DFT (PBEsol) predicts that the coincidence interface of C54 TiSi2(001) with Ru(0001) (matched at 1:3 surface cells, rotated by 29.9°, Ru strained by 2% and 1.4%, with a the shortest axis and c the longest) (remark: not checked against measurements; an idealized interface) has an energy per unit area to cleave the TiSi₂ just behind its interfacial layer of 3.74 J/m2.